Calculated properties

Task: estimate the LDA result for the (110) surface of B2 CoAl [Pm-3m] (12.0 Å film).
Answer: mean density of states in a window of roughly ±0.2 eV centred on E<sub>F</sub> 0.529 states/eV per atom

Task: estimate the LDA result for a thin (001)-oriented layer of lead fluoride (thickness: approx. 8 Å).
Answer: ionization energy 6.73 eV